Calculations on thermal ALD of HfN on Hf/N-terminated HfN(100) from Hf(N(CH3)2)4, then N2H4 (doses: 10 Pa for 2 s then 100 Pa for 10 s, with 5 s purges) with a mean-field microkinetic model on rev-vdW-DF2 (worse than guessing on published processes) (remark: this model missed its lab check; the model lacks some of a nitride's states, so a lack of growth may be false; growth from the precursor alone may be false; the model has no sink for the precursor's carbon, so any that stays limits growth; saturation is unsure, as dense layers rebuild the surface; self-limited growth, off the film's composition) yield a net Hf growth per cycle (300 °C) of 3.0 atoms/nm² and a net N growth per cycle (300 °C) of 4.0 atoms/nm².